formula, space group, case, functional, remark, result
Bi3Sn2Au4(100) surface, "C2/m, monoclinic", 11.8 Å thick film, optB88-vdW, doubtful: it includes the strain energy of another functional's geometry, surface energy 0.45 J/m2
BiNa2SbTe4, "P2/m, monoclinic", "Ti incorporated on the Sb sublattice (Ti_Sb), site fraction 1/4", rMS-RPBEl, -, net spin moment of the cell 1 μB; largest spin moment on one atom 0.938 μB
MnPd6Bi, P4/mmm, -, DFT (r2SCAN), -, lattice constant a 4.011 Å; lattice constant c 7.977 Å
ordered Sn0.5Ge0.5S0.5Se1.5, "Cm, monoclinic", "two-dimensional crystal, thickness 1 layer", DFT (LDA), doubtful, electron affinity 5.56 eV